Computed values

Crystal	Space group	Method	Result
Bi6US12	R-3	r2SCAN+rVV10	Bi-site V_zz -8.04 ×10²¹ V/m²; EFG asymmetry (Bi) 0.74; absolute value of the nuclear quadrupole coupling constant of bismuth 82.0 MHz; highest Bi NQR frequency 13.0 MHz; U-site V_zz 9.99 ×10²¹ V/m²; EFG asymmetry (U) 0.00
Na2Sc2PaSe6	C2/m	r2SCAN+rVV10	Na-site V_zz -0.183 ×10²¹ V/m²; EFG asymmetry (Na) 0.33; absolute value of the nuclear quadrupole coupling constant of sodium 0.459 MHz; highest Na NQR frequency 0.234 MHz; Sc-site V_zz 0.32 ×10²¹ V/m²; EFG asymmetry (Sc) 0.31
Ca2Ir3Ga9	C2/c	DFT-r2SCAN	Ca-site V_zz -0.35 ×10²¹ V/m²; EFG asymmetry (Ca) 0.96; absolute value of the nuclear quadrupole coupling constant of calcium 0.348 MHz; highest Ca NQR frequency 0.067 MHz
SrSiN2	Pna2_1	DFT-r2SCAN	Sr-site V_zz 5.46 ×10²¹ V/m²; EFG asymmetry (Sr) 0.54; absolute value of the nuclear quadrupole coupling constant of strontium 40.3 MHz; highest Sr NQR frequency 6.55 MHz; Si-site V_zz 0.66 ×10²¹ V/m²; EFG asymmetry (Si) 0.83
AgScI4	P2/m	r2SCAN+rVV10	Ag-site V_zz 3.91 ×10²¹ V/m²; EFG asymmetry (Ag) 0.22; Sc-site V_zz -1.73 ×10²¹ V/m²; EFG asymmetry (Sc) 0.02; absolute value of the nuclear quadrupole coupling constant of scandium 9.22 MHz; highest Sc NQR frequency 1.98 MHz
VNiRhGa	I-4m2	DFT-r2SCAN	V-site V_zz 3.40 ×10²¹ V/m²; EFG asymmetry (V) 0.00; absolute value of the nuclear quadrupole coupling constant of vanadium 4.28 MHz; highest V NQR frequency 0.917 MHz; Ni-site V_zz -0.98 ×10²¹ V/m²; EFG asymmetry (Ni) 0.00
Ba2PdIn4Ga3	P-4m2	DFT-r2SCAN	Ba-site V_zz -2.66 ×10²¹ V/m²; EFG asymmetry (Ba) 0.63; absolute value of the nuclear quadrupole coupling constant of barium 15.2 MHz; highest Ba NQR frequency 8.07 MHz
NbRhGe	P-6m2	DFT-r2SCAN	Nb-site V_zz -8.85 ×10²¹ V/m²; EFG asymmetry (Nb) 0.00; absolute value of the nuclear quadrupole coupling constant of niobium 68.5 MHz; highest Nb NQR frequency 11.4 MHz; Rh-site V_zz 3.37 ×10²¹ V/m²; EFG asymmetry (Rh) 0.00
Sr2MgNi3Ge4	P-4m2	DFT-r2SCAN	Sr-site V_zz 2.87 ×10²¹ V/m²; EFG asymmetry (Sr) 0.31; absolute value of the nuclear quadrupole coupling constant of strontium 21.2 MHz; highest Sr NQR frequency 3.50 MHz; Mg-site V_zz -0.08 ×10²¹ V/m²; EFG asymmetry (Mg) 0.00
BiInV2O8	P-3m1	DFT-r2SCAN	Bi-site V_zz -32.0 ×10²¹ V/m²; EFG asymmetry (Bi) 0.00; absolute value of the nuclear quadrupole coupling constant of bismuth 326 MHz; highest Bi NQR frequency 54.4 MHz; In-site V_zz -8.08 ×10²¹ V/m²; EFG asymmetry (In) 0.00
Sc4Mo2In3C3	C2/c	DFT-r2SCAN	Mo-site V_zz 7.88 ×10²¹ V/m²; EFG asymmetry (Mo) 0.55; absolute value of the nuclear quadrupole coupling constant of molybdenum 4.19 MHz; highest Mo NQR frequency 1.19 MHz
RbTl(BH4)2	R-3m	DFT-r2SCAN	Rb-site V_zz -0.64 ×10²¹ V/m²; EFG asymmetry (Rb) 0.00; absolute value of the nuclear quadrupole coupling constant of rubidium 2.06 MHz; highest Rb NQR frequency 1.03 MHz; Tl-site V_zz 3.21 ×10²¹ V/m²; EFG asymmetry (Tl) 0.00
TaAlB	Cmcm	DFT-r2SCAN	Ta-site V_zz -12.0 ×10²¹ V/m²; EFG asymmetry (Ta) 0.55; absolute value of the nuclear quadrupole coupling constant of tantalum 919 MHz; highest Ta NQR frequency 191 MHz; Al-site V_zz -0.89 ×10²¹ V/m²; EFG asymmetry (Al) 0.46
Y8Te	P-62m	DFT-r2SCAN	Te-site V_zz -15.4 ×10²¹ V/m²; EFG asymmetry (Te) 0.00
Ni2Si	Cmcm	DFT-r2SCAN	Si-site V_zz -1.40 ×10²¹ V/m²; EFG asymmetry (Si) 0.23
V6GaSn	Amm2	DFT-r2SCAN	Ga-site V_zz 1.28 ×10²¹ V/m²; EFG asymmetry (Ga) 0.23; absolute value of the nuclear quadrupole coupling constant of gallium 5.27 MHz; highest Ga NQR frequency 2.66 MHz; Sn-site V_zz -0.37 ×10²¹ V/m²; EFG asymmetry (Sn) 0.52
PdSb2S4	P21/c	r2SCAN+rVV10	Sb-site V_zz -22.6 ×10²¹ V/m²; EFG asymmetry (Sb) 0.44; absolute value of the nuclear quadrupole coupling constant of antimony 296 MHz; highest Sb NQR frequency 85.8 MHz
Rb5NpO6	C2/m	DFT-r2SCAN	Np-site V_zz -5.97 ×10²¹ V/m²; EFG asymmetry (Np) 0.29
Tl2FeSnF6	Pmmn	r2SCAN+U	Tl-site V_zz -10.3 ×10²¹ V/m²; EFG asymmetry (Tl) 0.98; Fe-site V_zz 21.6 ×10²¹ V/m²; EFG asymmetry (Fe) 0.19; Sn-site V_zz -18.4 ×10²¹ V/m²; EFG asymmetry (Sn) 0.30
Bi2NiOsO8	P-1	r2SCAN+U	Bi-site V_zz -40.1 ×10²¹ V/m²; EFG asymmetry (Bi) 0.54; absolute value of the nuclear quadrupole coupling constant of bismuth 409 MHz; highest Bi NQR frequency 66.6 MHz; Ni-site V_zz -8.70 ×10²¹ V/m²; EFG asymmetry (Ni) 0.27
Y6Ag5Zn	Cmmm	DFT-r2SCAN	Zn-site V_zz 0.48 ×10²¹ V/m²; EFG asymmetry (Zn) 0.98; absolute value of the nuclear quadrupole coupling constant of zinc 1.42 MHz; highest Zn NQR frequency 0.377 MHz
Ac2PaPuN6	P2_1/c	DFT-r2SCAN	Ac-site V_zz -19.1 ×10²¹ V/m²; EFG asymmetry (Ac) 0.03
Cu2OSe	Cmcm	DFT-r2SCAN	O-site V_zz -1.93 ×10²¹ V/m²; EFG asymmetry (O) 0.55; absolute value of the nuclear quadrupole coupling constant of oxygen 1.19 MHz; highest O NQR frequency 0.340 MHz; Se-site V_zz -18.4 ×10²¹ V/m²; EFG asymmetry (Se) 0.58
Sr2RhPtN	P4/mmm	DFT-r2SCAN	N-site V_zz -4.71 ×10²¹ V/m²; EFG asymmetry (N) 0.00; absolute value of the nuclear quadrupole coupling constant of nitrogen 2.33 MHz; highest N NQR frequency 1.75 MHz